Calculated properties

In experiments on BaMgF4 (Cmc21), the refractive index is 1.4492 (single crystal, at 587.725 nm, least principal value, 295 K). At the GGA-PBE level, barium magnesium fluoride (Cmc2₁) (remark: of the electrons alone, at long wavelengths) shows a refraction index of 1.51 and a linear birefringence of 0.0339.